First-principles data

1. Al6Re [Cmcm], interstitial C next to a vacancy of Al, vacancy on the 8g Al site: DFT (r2SCAN) (remark: not checked against measurements) formation energy relative to that of C's most stable site (extreme Al-rich limit, where a native defect costs no energy) 2.87 eV, formation energy relative to that of C's most stable site (extreme Re-rich limit, where a native defect costs no energy) 1.46 eV, formation energy relative to that of C's most stable site (chemical potentials midway between their two extremes) 1.69 eV
2. cubic Al3Sc [Pm-3m], C_i-Vac_Sc: DFT (PBEsol) (remark: not checked against measurements; probably only metastable against splitting into two defects) formation energy relative to that of C's most stable site (extreme Al-rich limit, where a native defect costs no energy) 0.24 eV, formation energy relative to that of C's most stable site (extreme Sc-rich limit, where a native defect costs no energy) 2.77 eV, formation energy relative to that of C's most stable site (chemical potentials midway between their two extremes) 1.51 eV